Calculated properties

antipolar orthorhombic (Pbca) Hf0.5Zr0.5O2 with Cr on 6.25% of the cation sites and compensating vacancies on 1.56% of the O sites (stress-free, one quasi-random Hf15Zr15Cr2O63 cell) was studied in r2SCAN+rVV10 (remark: not checked against measurements), where its shortest edge of the pseudocubic cell equals 5.010 Å, its middle edge of the pseudocubic cell equals 5.051 Å and its longest edge of the pseudocubic cell equals 5.214 Å. non-polar orthorhombic HfO2 (space group Pbcn) doped with 3.12 cat.% Ce (fully relaxed, single Hf31CeO64 SQS) was studied in r2SCAN, where its shortest edge of the pseudocubic cell equals 4.923 Å, its middle edge of the pseudocubic cell equals 5.232 Å and its longest edge of the pseudocubic cell equals 5.741 Å. monoclinic (P21/c) ZrO2 with Sc on 6.25% of the cation sites and Mo on 3.12% of the cation sites (stress-free, one quasi-random Zr29Sc2MoO64 cell) was studied in r2SCAN (remark: not checked against measurements), where its shortest edge of the pseudocubic cell equals 5.143 Å, its middle edge of the pseudocubic cell equals 5.212 Å and its longest edge of the pseudocubic cell equals 5.326 Å. Within r2SCAN, P42/nmc tetragonal HfO2:(Nb,N), Nb on 3.12% of cation sites, N on 1.56% of anion sites (fully relaxed, single Hf31NbO63N SQS) (remark: not checked against measurements; the tetragonal cell is distorted, and is tetragonal only on average) is found to have a shortest edge of the pseudocubic cell of 5.066 Å, a middle edge of the pseudocubic cell of 5.087 Å and a longest edge of the pseudocubic cell of 5.214 Å. Within r2SCAN+rVV10, centrosymmetric orthorhombic (Pbcn) HfO2 with Sc dopants on 3.12% and Ta dopants on 3.12% of the metal sites (fully relaxed, single Hf30ScTaO64 SQS) (remark: not checked against measurements) is found to have a shortest edge of the pseudocubic cell of 4.893 Å, a middle edge of the pseudocubic cell of 5.200 Å and a longest edge of the pseudocubic cell of 5.712 Å. Within PBEsol, Mg:Hf0.5Zr0.5O2 in the antipolar Pbca phase, 3.12 cation% Mg, with compensating V_O on 1.56% of O sites (-2% biaxial strain relative to the polar phase's (001) plane, lowest-energy orientation for this phase, one Zr16Hf15MgO63 SQS cell) (remark: not checked against measurements) is found to have a shortest edge of the pseudocubic cell of 4.932 Å, a middle edge of the pseudocubic cell of 5.129 Å and a longest edge of the pseudocubic cell of 5.238 Å. HfO2:Gd,F (P21/c monoclinic) with 3.12% cation-site Gd and 1.56% anion-site F (fully relaxed, single Hf31GdO63F SQS) was studied in r2SCAN+rVV10 (remark: not checked against measurements), where its shortest edge of the pseudocubic cell equals 5.105 Å, its middle edge of the pseudocubic cell equals 5.194 Å and its longest edge of the pseudocubic cell equals 5.271 Å. the tetragonal polymorph of Hf0.5Zr0.5O2 (P42/nmc) with silicon replacing 6.25% of the host cations (-2% biaxial strain relative to the polar phase's (001) plane, lowest-energy orientation for this phase, one Hf15Zr15Si2O64 SQS cell) was studied in LDA (remark: not checked against measurements; the tetragonal cell is distorted, and is tetragonal only on average), where its shortest edge of the pseudocubic cell equals 4.880 Å, its middle edge of the pseudocubic cell equals 5.122 Å and its longest edge of the pseudocubic cell equals 5.168 Å. HfO2:Ca (9.38 cat%) in the monoclinic P21/c phase with compensating V_O on 4.69% of sites (fully relaxed, single Hf29Ca3O61 SQS) was studied in LDA (remark: not checked against measurements), where its shortest edge of the pseudocubic cell equals 5.091 Å, its middle edge of the pseudocubic cell equals 5.152 Å and its longest edge of the pseudocubic cell equals 5.235 Å. Hf0.5Zr0.5O2 in the monoclinic P21/c structure, Al content 6.25% of cation sites, oxygen-vacancy content 1.56% compensating and 1.56% uncompensated, per oxygen site (fully relaxed, single Hf15Zr15Al2O62 SQS) was studied in r2SCAN (remark: not checked against measurements), where its shortest edge of the pseudocubic cell equals 5.122 Å, its middle edge of the pseudocubic cell equals 5.163 Å and its longest edge of the pseudocubic cell equals 5.303 Å. Within HSE06, the tetragonal P42/nmc phase of ZrO2 with Ca on 3.12% of the cation sublattice, 1.56% of O sites vacant for charge compensation and a further 3.12% vacant without compensation (fully relaxed, single Zr31CaO61 SQS) (remark: not checked against measurements) is found to have a shortest edge of the pseudocubic cell of 5.080 Å, a middle edge of the pseudocubic cell of 5.081 Å and a longest edge of the pseudocubic cell of 5.181 Å. Within r2SCAN+rVV10, HfO2:Tb (12.5 cat%) in the monoclinic P21/c phase with compensating V_O on 3.12% of sites (fully relaxed, single Hf28Tb4O62 SQS) (remark: not checked against measurements) is found to have a shortest edge of the pseudocubic cell of 5.145 Å, a middle edge of the pseudocubic cell of 5.206 Å and a longest edge of the pseudocubic cell of 5.300 Å. Within PBEsol, monoclinic ZrO2, space group P21/c, with Sn substituted on 25% of the cation sublattice (fully relaxed, single Zr24Sn8O64 SQS) (remark: not checked against measurements) is found to have a shortest edge of the pseudocubic cell of 5.141 Å, a middle edge of the pseudocubic cell of 5.142 Å and a longest edge of the pseudocubic cell of 5.373 Å. the tetragonal polymorph of HfO2 (P42/nmc) with tellurium replacing 6.25% of the host cations (fully relaxed, single Hf30Te2O64 SQS) was studied in r2SCAN+rVV10 (remark: not checked against measurements; the tetragonal cell is distorted, and is tetragonal only on average), where its shortest edge of the pseudocubic cell equals 5.080 Å, its middle edge of the pseudocubic cell equals 5.088 Å and its longest edge of the pseudocubic cell equals 5.199 Å. antipolar orthorhombic Hf0.5Zr0.5O2 (Pbca) with 12.5 cat.% Y, 6.25 cat.% Ti and charge-compensating oxygen vacancies (3.12% of O sites) (fully relaxed, single Hf13Zr13Y4Ti2O62 SQS) was studied in r2SCAN (remark: not checked against measurements), where its shortest edge of the pseudocubic cell equals 5.063 Å, its middle edge of the pseudocubic cell equals 5.126 Å and its longest edge of the pseudocubic cell equals 5.254 Å. Within PBEsol, centrosymmetric orthorhombic (Pbcn) HfO2 with Y dopants on 3.12% and Nb dopants on 3.12% of the metal sites (fully relaxed, single Hf30YNbO64 SQS) (remark: not checked against measurements) is found to have a shortest edge of the pseudocubic cell of 4.913 Å, a middle edge of the pseudocubic cell of 5.203 Å and a longest edge of the pseudocubic cell of 5.717 Å.